crystal & system & theory & remark & result \\
\hline
a-InGaZnO$_4$ (cooling rate 270 K/ps) & O atom (bonded to 2 In and 1 Ga at 1.78 to 2.09 Å), pristine structure from quench run 7 & r²SCAN with semicore states & such values missed their lab check; a learned potential made the glass & C_Q (e²qQ/h) of ¹⁷O 5.66 MHz \\
bare Ru(0001) & isopropoxodimethylaluminium adsorbed, 1.01 nm² cell & r²SCAN+rVV10 & - & molecular adsorption energy, E(surface + molecule) − E(surface) − E(molecule) -2.57 eV \\
the gas-phase dissociative ionization e⁻ + W(CO)3(N2) → W(CO)3 + N2⁺ + 2 e⁻ & - & PBE0-D3(BJ)//ωB97X-D3(BJ) & not checked against measurements & thermochemical threshold E$_{th}$(0 K) 16.87 eV \\
amorphous In-Zn oxide (In:Zn = 1:1) & O atom (bonded to 1 In and 3 Zn; 2.56 Å from the defect) at interstitial H (charge -1; as H on metal; nearest metals Zn at 1.8 Å, In at 1.9 Å, Zn at 2.0 Å, Zn at 3.0 Å and In at 3.1 Å) & LAK on r²SCAN geometries & such values missed their lab check; a learned potential made the glass; it may ionize in a larger cell; usually not the lowest form at this charge; the sign means little, as η is near 1 & C_Q (e²qQ/h) of ¹⁷O -1.80 MHz \\
a 3-atom Al cluster on Si(111), with one H on each top Si atom & - & r²SCAN+rVV10 & this method missed its lab check; reactions weren't searched for, so a lower one may exist & ΔE (surface-bond-breaking vs lowest-energy intact configuration) -1.59 eV \\
amorphous HfO2 with 6.7 OH per nm² & reaction Hf(NMe2)4 → HfC8H24N4(H)* (in which the surface's O-H bond parts, with what it took from the surface in brackets; Hf(NMe2)4 = tetrakis(dimethylamido)hafnium) at a full inhibitor layer of chlorotrimethylsilane (bound by SiMe3Cl + H* → SiC3H9* + HCl; 2.5 per nm²), less one molecule per cell,, 1.19 nm² cell & rev-vdW-DF2//r²SCAN+rVV10 & not checked against measurements; a product has no bond to the surface, and might desorb; one patch of a glass that a learned potential made & reaction energy from the separated reactants to the adsorbed products -0.83 eV \\
alpha-cristobalite SiO$_2$(101) with 4.9 surface NH$_2$ sites/nm² & aniline adsorbed, 1.63 nm² slab cell, gas phase at 10 Pa & transition-state theory on HSE06-D3(BJ)//r²SCAN+rVV10 & not checked against measurements; the slab has a lower form; the surface is metastable, as it has a lower form & log10 of the equilibrium fractional coverage by the intact molecule at 250 °C, ignoring reactions -6.2 \\